Q: What does SevenNet-0 (machine-learned potential) give for Hf$_{3}$NbO$_{8}$ (#25)?
A: The formation energy is -3.21 eV per atom.

Q: What does MACE-MPA-0 (machine-learned potential) give for CrSi (F-43m)?
A: The formation energy is 1.00 eV per atom.
In experiments on CrSi (P213), the formation enthalpy is -15 kcal/mol (298 K).

Q: What does PBE give for Co2Pt6Zn4Si3 (Cmcm)?
A: The formation energy is -0.38 eV per atom.

Task: estimate the PBEsol result for rocksalt copper(I) chloride.
Answer: formation energy -0.26 eV per atom
Experiment gives CuCl (F-43m) a formation enthalpy of -137.2 kJ/mol, or -0.711 eV/atom.

Task: estimate the SCAN result for cubic barium titanate (#221).
Answer: formation energy -3.44 eV per atom
In experiments on BaTiO3 (P4mm), the formation enthalpy is -1659.8 kJ/mol (298 K).

Task: estimate the rev-vdW-DF2 result for ScInN2 (R-3m).
Answer: formation energy -0.99 eV per atom

Q: What does rSCAN give for TaSiC2 (P3m1) (remark: doubtful: it includes the strain energy of another functional's geometry)?
A: The formation energy is -0.10 eV per atom.

Task: estimate the LDA result for Ge$_{2}$InSbS$_{5}$ (#160) (remark: doubtful: it includes the strain energy of another functional's geometry).
Answer: formation energy -0.38 eV per atom